## 4H-SiC (P63mc), Y on C's site, 4H polytype, quasi-cubic (k) C site, charge +2, 1 unpaired electron, Y relaxed off the site
r²SCAN results
Y–Si distance (3rd to 4th nearest Si among the neighbors of Y and of its initial site): 2.67 Å
k_stretch(Y–Si) for the 3rd–4th closest Si to Y among those adjacent to it or to its initial site: 8.2 eV/Å²